Calculated properties

zincblende magnesium telluride by vdW-DF3-opt2 → density 3.73 g/cm³, energy above competing phases -421 meV/atom [measured: MgTe (wurtzite, P63mc): density = 3.85 g/cm³]
Co<sub>4</sub>Fe<sub>7</sub>Ga (P-1) by DFT (r2SCAN) → density 8.27 g/cm³, energy above competing phases 53 meV/atom, cohesive energy 4.67 eV/atom, states at Fermi level 0.42 per eV per atom
B<sub>16</sub>Nb<sub>15</sub>Ta (Cmm2) by DFT (r2SCAN) → density 7.95 g/cm³, energy above competing phases 0 meV/atom, cohesive energy 7.21 eV/atom, states at Fermi level 0.22 per eV per atom
Al<sub>2</sub>Ir<sub>3</sub>Ta (P4/mmm) by DFT (r2SCAN) → density 15.86 g/cm³, energy above competing phases -3 meV/atom, cohesive energy 7.03 eV/atom, states at Fermi level 0.26 per eV per atom